DFT results

compound; space group; theory; cell volume per atom [Å³ per atom]
Al2C; P63/mmc; r²SCAN+SOC; 13.1
SnBr2; C2/m; r²SCAN+rVV10; 31.2
YMnAl2; Cmcm; PBEsol; 18.3
Au2In7Sn; P1, #1; HSE06; 25.1